First-principles data

- Mg$_4$SnSe$_2$Te$_3$ (space group #160), ε$_{biax}$ = -2% in the (0001) plane: HSE06 hybrid DFT calculated band gap 0.35 eV
- NbRu$_2$Pt (space group #123), +1.12% shear, axes [100] and [001]: GGA-PBEsol (remark: without LO-TO splitting) highest zone-center phonon 211 cm⁻¹
- Nb$_3$Rh (space group #225): PET-OMat-S (machine-learned potential) (remark: without LO-TO splitting) highest zone-center phonon 215 cm⁻¹
- Mg2Sc2S2Se3 (space group P-3m1): r2SCAN+D3(BJ)-ATM volume 24.4 Å³ per atom
- LaYGeSe (space group R3m): GGA-PBEsol formation energy -1.44 eV per atom
- Sc$_6$Pd$_3$Li$_2$Ag (space group #71): r2SCAN meta-GGA mean distance from Li to its 8 nearest neighbours 2.892 Å
- NiCo$_2$GeSi$_2$ (space group #99): PET-OMat-S (machine-learned potential) elastic constant C11 191.7 GPa, elastic constant C12 130.8 GPa, elastic constant C13 109.3 GPa, elastic constant C33 139.9 GPa, elastic constant C44 -204.6 GPa
- Mn2OsSn (space group F-43m), on the lattice of Mn2FeSn: PET-OMat-S (machine-learned potential) (remark: without LO-TO splitting) highest zone-center phonon 264 cm⁻¹